Simulation summary

the gas-phase dissociative ionization e⁻ + Me2S → CH3SCH2⁺ + H + 2 e⁻ (parent molecule: dimethyl sulfide) was studied in ωB97M-V//ωB97X-D3(BJ) (remark: not checked against measurements), where its minimum energy thermochemically required for the reaction at 0 K equals 10.91 eV. the gas-phase ion-pair formation e⁻ + AlBr3(PMe3) → AlBr2(PMe3)⁺ + Br⁻ + e⁻ was studied in B2GP-PLYP-D3(BJ)//ωB97X-D3(BJ) (remark: not checked against measurements), where its minimum energy thermochemically required for the reaction at 0 K equals 6.89 eV. Within B2GP-PLYP-D3(BJ)//ωB97X-D3(BJ), the gas-phase dissociative ionization e⁻ + TaCl4(StBu) → TaCl4 + StBu⁺ (rearranged) + 2 e⁻ (remark: not checked against measurements) is found to have a minimum energy thermochemically required for the reaction at 0 K of 9.32 eV. the gas-phase dissociative electron attachment e⁻ + MgCp(NHMe) → MgCp⁻ + NHMe was studied in PBE0-D3(BJ)//ωB97X-D3(BJ) (remark: not checked against measurements), where its minimum energy thermochemically required for the reaction at 0 K equals 2.04 eV.